Calculated properties

Formula, Symmetry, System, Theory, Remark, Result
rhombohedral LaScRu2O6, R3, -, LDA, doubtful: it includes the strain energy of another functional's geometry, energy of formation -2.35 eV per atom
hexagonal RuNi5Cu2, P-6m2, pressurized to 10 GPa, MACE-MPA-0 (machine-learned potential), -, volume 11.1 Å³ per atom